Calculated properties

We ran HSE06 on a B–F defect pair (B_{Ga}–Fᵢ) in GaN (charge 0, spin 1/2, about Cs symmetry, nucleus: N with 3 Ga at 1.90 to 1.92 Å and 1 F at 2.00 Å, with the most spin) and found that its ¹⁴N principal hyperfine coupling constant (smallest in magnitude) is -5.27 MHz, its nitrogen-14 hyperfine interaction tensor eigenvalue with the middle absolute value is -5.30 MHz, its A(¹⁴N) principal value (largest in magnitude) is 117 MHz and its core spin-polarisation contribution to the ¹⁴N Fermi contact term is -41.7 MHz.
We ran HSE06 on a Ca–Zn defect pair (Ca_{Al}–Zn_{Al}) in AlN (charge 0, spin 1, about C1 symmetry, nucleus: N with 3 Al at 1.90 to 1.94 Å and 1 Ca at 2.23 Å, with the most spin) and found that its ¹⁴N principal hyperfine coupling constant (smallest in magnitude) is -6.39 MHz, its nitrogen-14 hyperfine interaction tensor eigenvalue with the middle absolute value is -6.42 MHz, its A(¹⁴N) principal value (largest in magnitude) is 47.0 MHz and its core spin-polarisation contribution to the ¹⁴N Fermi contact term is -17.7 MHz.